Simulation summary

harmonic transition-state theory on r2SCAN+rVV10//rev-vdW-DF2 run on reaction Co(iPr-amd)2* → Co(CH3CH(CH3)NC(CH2)NCH(CH3)CH3)(iPr-amd)* + H* on Si-terminated CoSi2(111) precovered with 2.0 N(CH3)2 per nm², 1.49 nm² cell, iPr-amd: N,N'-diisopropylacetamidinate (remark: the same calculation in rev-vdW-DF2 missed its lab check on clean surfaces' barriers; may be too fast, as any rise to the separated fragments isn't counted; may be bound too weakly, as this method favours another spin) finished: log10 of the forward rate coefficient in s⁻¹ at 200 °C = 1.6, log10 of the forward rate coefficient in s⁻¹ at 300 °C = 3.3, log10 of the forward rate coefficient in s⁻¹ at 400 °C = 4.5, log10 of the reactive sticking coefficient at 300 °C, neglecting site blocking by the layer = -8.1
G0W0@ωB97X-D3(BJ)//ωB97X-D3(BJ) run on gaseous TiCl3(NEt2), name: trichloro(diethylamido)titanium (remark: not checked against measurements) finished: binding energy of occupied level 13, counted from the highest, with levels of like energy grouped = 14.2 eV, binding energy of occupied level 14, counted from the highest, with levels of like energy grouped = 15.1 eV, binding energy of occupied level 15, counted from the highest, with levels of like energy grouped = 16.8 eV, binding energy of occupied level 16, counted from the highest, with levels of like energy grouped = 17.2 eV, binding energy of occupied level 17, counted from the highest, with levels of like energy grouped = 19.5 eV, binding energy of occupied level 18, counted from the highest, with levels of like energy grouped = 21.7 eV
HISS run on regular Si-N bond near the interface of nitrided SiO2 on the polar faces of 4H-SiC, 1.2 Å into the 4H-SiC from interface 2, the C face, (000-1), of 4H-SiC against nitrided SiO2, total charge 0, reaction: among the atoms of Si-N + H2O, a step that breaks O-H and forms N-H and Si-O (remark: one path at one site in one model; not checked against measurements) finished: reaction energy ΔEr (EFS − EIS) = 0.08 eV
r²SCAN run on a Si dangling bond (backed by two Si and one O) with added O near the interface of Al2O3 on Si(001), 0.6 Å into the Si from interface 2, the lower (001) face of Si against Al2O3 (remark: one site in one model; the site was built around H, so may be tight; a lower structure may be missing; the passivant also bonds to other atoms; not checked against measurements) finished: oxygen binding energy (positive when bound, relative to the free atom) for a charge-conserving reaction at q = -1 = 7.76 eV, BE relative to gas-phase atomic O (EF − EV = 0 in Si, positive = favorable binding) = 7.47 eV, binding energy relative to an isolated O atom with the Fermi level at Si midgap (positive = bound) = 7.76 eV, binding energy relative to an isolated O atom with the Fermi level at the Si conduction band minimum (positive = bound) = 7.76 eV
detailed balance with unit sticking on rev-vdW-DF2 run on AlCl3 adsorbed on Rh(100) (remark: this method missed its lab check on binding energies) finished: log10 of the desorption rate constant in s⁻¹ at 200 °C = -8.6, log10 of the desorption rate constant in s⁻¹ at 300 °C = -4.3, log10 of the desorption rate constant in s⁻¹ at 400 °C = -1.3
r2SCAN on HSE06 geometries run on alpha-quartz silicon(IV) oxide, interstitial sodium complexed with a germanium atom occupying a silicon lattice site, charge 0, spin 1/2, about C1 symmetry, nucleus: O with 1 Si at 1.59 Å and 1 Ge at 1.82 Å, 1.82 Å from the atom with the most spin (remark: this charge is never the stable one; in a test radical the isotropic part was over 25% off the all-electron value) finished: isotropic hyperfine interaction with the oxygen-17 nucleus = -133 MHz, A_dip(¹⁷O) (A∥ = A_iso + 2A_dip) = -28.3 MHz
HSE06 run on interstitial oxygen close to the interface of o-Hf0.5Zr0.5O2(100) with amorphous SiO2, 0.8 Å inward from interface 2 in amorphous SiO2, bonded to 1 O + 1 Si at q = +2 and to 1 Hf + 2 Si at q = -2 (remark: one site in one model; this method missed its lab check) finished: ε(+1/0) above the valence band of orthorhombic-phase Hf0.5Zr0.5O2 = 1.48 eV, EC − ε(+1/0) for orthorhombic Hf0.5Zr0.5O2 = 4.09 eV, +1/0 trap level above the valence band edge of amorphous SiO2 = 1.95 eV, trap level (+1/0) below EC of a-SiO2 = 5.52 eV
rev-vdW-DF2 run on adsorbate-free α-Al2O3(0001), band of the antisymmetric Si-C stretch of CH3 bonded to Si (mixed with the rock of CH3 bonded to Si; the lower in wavenumber of 2 such; one mode per cell) at the reacting site after the step SiMe2(NMe2)2 → SiMe2(NMe2)* + NMe2*, cell area 1.4 nm² (remark: other bonds also changed, which the equation doesn't show; the product may have lower forms) finished: average bond length for the stretching mode = 1.864 Å
ωB97M-V/SMD//B3LYP-D4 with no outer waters run on aqueous conversion of [Zr(C6H10NO4)(OH)(H2O)2] (capped octahedral, singlet, ligand bound by 2 alcohol O, 1 amine N and 1 carboxyl O) to [Zr(C6H11NO4)(OH)2(H2O)] (pentagonal bipyramidal, singlet, ligand bound by 1 alcohol O, 1 alcohol OH, 1 amine N and 1 carboxyl O, protonated at coordinated alcohol O), balanced by liquid water; ligand, in any protonation state: bicinate (remark: not checked against measurements) finished: standard free energy change ΔG° at 25 °C = -0.4 kJ/mol
r2SCAN+rVV10 run on (001) face of silicon (2×1 structure, rest of the surface covered with H), band of the bend of SiH bonded to Cl and two Si (the higher in wavenumber of 2 such; one mode per cell) at the reacting site before the step Cl* + H* → HCl(g) (with both atoms from the first of two neighbouring top atoms that aren't dimerised (SiH-Cl and GeH-H); each site atom also has an outer H), cell area 2.4 nm² (remark: not checked against measurements) finished: absolute IR intensity A per cell (E-field perpendicular to the surface) = 16 km/mol
B3LYP-D4/C-PCM run on the third transition state in the aqueous cleavage of the Zr-O bond of Zr(OH)3-OZr(OH)3 (a cluster model of ZrO2) by H3PO4, 2 further explicit waters, etchant at 1 mol/L, a path on which the metal first binds the new group; at this point: Zr-O forms finished: Zr-O bond distance (bond to the leaving group) = 2.136 Å, imaginary frequency magnitude = 48 cm^-1, Zr···O distance for the bond being formed = 3.054 Å, ∠(incoming group···central atom–leaving group) = 78 degrees
transition-state theory on r2SCAN+rVV10 run on glassy SiO_x at x = 1.75 (Si40O70 structural model), one NH3 molecule, at one cell's bottleneck, in a ring of 7 Si and 6 O atoms, centred 2.39 Å from the nearest atom of the undisturbed glass, closest contact H to O 2.02 Å (remark: not checked against measurements; the glass is a bond-switching model; uncertain by an order of magnitude or more; a real film may be far more permeable) finished: common logarithm of that cell's permeation coefficient in mol/(m s Pa) for a dilute gas at 200 °C = -19.3, common logarithm of that cell's permeation coefficient in mol/(m s Pa) for a dilute gas at 400 °C = -18.1, common logarithm of that cell's permeation coefficient in mol/(m s Pa) for a dilute gas at 900 °C = -16.6
HSE06 at r2SCAN's lattice run on C (carbon) (Fd-3m), substitutional magnesium complexed with substitutional boron, charge 0, Cs but nearly C3v symmetry, local vibrational mode: the 2nd highest of 2 finished: harmonic vibrational frequency = 1392 cm^-1
HISS run on substitutional Ga on the Si site near the a-SiO2/a-InGaZnO4 interface, model 2, interface 1, depth 5.7 Å into a-SiO2, 4 oxygen neighbors (remark: one site in one model; shallow levels aren't counted) finished: equilibrium trap charge state with EF at Ev of a-InGaZnO4 = 0.00 e, equilibrium charge state at EF = EC in a-InGaZnO4 = -1 e
PBEsol on r2SCAN geometries run on ScAl (Pm-3m), germanium diffusing by the vacancy mechanism, on the Al sublattice, in a pair with one Al vacancy (remark: not checked against measurements) finished: vacancy–solute binding energy, positive for attraction = 0.30 eV
RPBE run on a single Cl adatom on Fe(100) finished: nearest-neighbor Fe distance at the saddle point of the minimum-barrier hop = 2.46 Å, saddle-point height over the outermost atom of the clean surface, lowest-energy hopping path = 1.99 Å, q_Bader(TS), lowest-barrier hop = -0.66 e, abs(ms) of the adatom from Hirshfeld partitioning, saddle point of the lowest-barrier hop = 0.15 μ_B
r²SCAN run on non-crystalline In–Ga–Zn oxide with [In]:[Ga]:[Zn] = 2:1:3, In atom (bonded to 4 O; to 5 O without the defect; 2.53 Å from the defect) at an O vacancy with two H 3.6 and 3.9 Å away (charge +2; as one H on metal and a hydroxyl; the missing O was bonded to 1 In and 3 Zn; the metals nearest to the vacant site are Zn at 1.7 Å, Zn at 2.2 Å, Zn at 2.2 Å, In at 2.5 Å and Zn at 3.0 Å) (remark: such values missed their lab check, which had only other elements; a learned potential made the glass) finished: ¹¹⁵In C_Q = 435 MHz, quadrupole asymmetry parameter η = 0.78
binary-encounter-Bethe (BEB) theory on G0W0 levels//ωB97X-D3(BJ) run on gaseous Ni(EtCp), name: (ethylcyclopentadienyl)nickel (remark: not checked against measurements) finished: maximum total EI cross section = 22.7 Å², peak position of the electron-impact ionization cross section = 80 eV
PBEsol run on migration of interstitial O along the Σ3 (111) symmetric tilt grain boundary about [1-10] in CsCl-structured RhAl (remark: not checked against measurements) finished: defect formation energy at the boundary minus that of the same defect in bulk RhAl = -1.06 eV
r²SCAN run on Hf diffusion along the coincidence-site-lattice interface between Cu(111) and Ta-terminated WC-structured TaN(0001), near-coincidence 4:3 cell, rotated through 30°, TaN layer under -0.6% and -0.6% in-plane strain (remark: this method missed its lab check; an idealized interface; may depend on the cell's width) finished: Hf_Cu–V_Cu pair migration barrier along [-101] = 0.88 eV, Hf_Cu–V_Cu pair migration barrier along [1-21] = 0.88 eV, Em^[-101] (Hf interstitial/interstitialcy) = 1.53 eV, Em^[1-21] (Hf interstitial/interstitialcy) = 1.53 eV
RPBE//rev-vdW-DF2 run on the reaction (CH3)3CNH2* → CH3C(CH2)(CH3)NH2* + H* on Ru(0001) precovered with 5.9 Cl per nm², 1.02 nm² cell finished: energy barrier for the surface reaction from the adsorbed initial state = 1.29 eV, change in apparent activation energy relative to the clean surface, both measured from the gas phase = 0.75 eV
LAK on r2SCAN geometries run on non-crystalline In–Ga–Zn oxide with [In]:[Ga]:[Zn] = 3:1:1, O atom (bonded to 2 In, 1 Ga and 1 Zn; 2.95 Å from the defect) at interstitial H (charge +1; as a hydroxyl; nearest metals Zn at 2.4 Å, In at 2.6 Å, In at 2.7 Å, In at 2.8 Å and In at 3.4 Å) (remark: such values missed their lab check; a learned potential made the glass) finished: ¹⁷O quadrupolar coupling constant C_Q = 2.51 MHz
r2SCAN ΔSCF on r2SCAN+rVV10 geometries run on bare Ir(111), Mo atom (in Cl3Mo; bonded to 3 Cl, and to 3 Ir of the surface) of the adsorbed product of the step MoCl4* → MoCl3* + Cl* (earlier: MoCl5 dissociates at its bond to Cl), coverage 0.98 per nm² (remark: its lab check passed, but had no case like this; its calibration, in a metal, may not carry over; the product may have lower forms; less sure for a transition metal in a compound) finished: Mo 3d5/2 core-level binding energy (CLBE, Fermi-level reference, aligned to one measured peak) = 228.68 eV
r2SCAN+rVV10 run on individual F atom on an uncovered InAs(110) substrate (remark: not checked against measurements) finished: E_ads (vs. isolated atom, negative = bound) = -3.438 eV